| Compound | Space group | System | Method | Remark | Result |
|---|---|---|---|---|---|
| In2TeSe | P63mc | sheet, 2 layers | DFT (LDA) | - | conduction-band effective mass 0.14 m0 |
| T′-La2CuO4 | I4/mmm | (100) surface, 4.0 Å film | optB88-vdW | doubtful: it includes the strain energy of another functional's geometry | surface energy σ 1.19 J/m2 |
| (100)-oriented TiNbO4 surface | I-4m2, tetragonal | film thickness 5.9 Å | revPBE | doubtful: it includes the strain energy of another functional's geometry | surface energy σ 0.57 J/m2 |
| AgAu | P4/mmm, tetragonal | - | DFT (LDA) | - | volume per atom 16.3 Å3/atom |